one H atom on free-standing monolayer h-BN with a single N vacancy, the relaxed defect's two sides differ, and one is called the upper
functional: transition-state theory on rev-vdW-DF2 on r2SCAN+rVV10 geometries
remark: not checked against measurements; only between two bound sites, not for getting free; leaving the opening costs more; rough, by a factor of ten or more; no tunnelling
log10 of the barrier-crossing rate through the sheet in s⁻¹, guest landed from above, 25 °C: -19.4
log10 of the barrier-crossing rate through the sheet in s⁻¹, guest landed from above, 400 °C: -1.2